Computed values

B3LYP gives Cd1 Hg1 S1 Se1 (space group Cm) (remark: doubtful: it includes the strain energy of another functional's geometry) an energy of mixing from Hg2SSe and Cd2SSe in the R3m structure of 6.076 meV/atom.